First-principles data

At the r2SCAN+rVV10 level, CH4 adsorbed on hydroxylated monoclinic HfO2(-111), with 2.3 terminal OH and 2.3 bridging OH per nm² (coverage 0.76 per nm², intact) shows a shortest C(adsorbate)-Hf(surface) bond length of 3.14 angstrom and a maximum change in C–H bond length upon adsorption of 0.006 angstrom.